compound, case, method, remark, result
amorphous Si3N4 with 4.3 NH2 and 4.3 NH per nm², "etch step (*N)3SiF + HF(g) + NH3(g) → (*N)2SiF2 + *NH + NH3(g) (HF breaking the Si-N back bond, with NH3 as the proton's relay), at the Si that starts bonded to F at 1.60, N at 1.73, N at 1.76 and N at 1.78 Å, whose 1.73 Å bond breaks, 1.16 nm² cell", RPBE//r²SCAN+rVV10, "r2SCAN+rVV10 missed its lab check on barriers; a higher saddle may lie on the way; its edge-sharing tetrahedra may be unusually reactive; one patch of a glass that a learned potential made; one site of one small amorphous model; other bonds change too; the surface is metastable, as it has a lower form", activation energy from the adsorbed state 1.55 eV; saddle-point energy relative to the separated-reactant asymptote 0.86 eV; E(TS) − E(adsorbed products) 0.77 eV
a-SiO₂ with F at an areal density of 4.1 × 10¹⁴ cm⁻², "etch step (*O)3SiF + HF(g) + NH3(g) → (*O)2SiF2 + *OH + NH3(g) (HF breaking the Si-O back bond, with NH3 as the proton's relay), reacting Si: initial d(Si-F) = 1.56 Å, d(Si-O) = 1.61, 1.62, 1.64 Å, 1.64 Å bond broken, 1.45 nm² supercell", HSE06-D3(BJ)//r²SCAN+rVV10 with a ωB97M-V cluster correction, "r2SCAN+rVV10 missed its lab check on barriers; one patch of a glass that a learned potential made; one site of one small amorphous model; the surface is metastable, as it has a lower form", "activation energy from the adsorbed state 0.39 eV; saddle-point energy relative to the separated-reactant asymptote -0.78 eV; E(TS) − E(adsorbed products) 1.17 eV; effective activation energy Ea,eff (largest rise from any state to any subsequent state, desorption included) 0.76 eV"